chlorine substituting for oxygen in amorphous Ga₂O₃, O site, originally CN = 3 with r(O–Ga) = 1.81, 1.89, 1.90 Å, E_C − E_F = 0, w.r.t. ½Cl₂ and ½O₂
functional: HSE06 (relaxed in HSE06)
remark: a learned potential made the glass; not checked against measurements; one site in one model
formation energy in charge state +1: 3.48 eV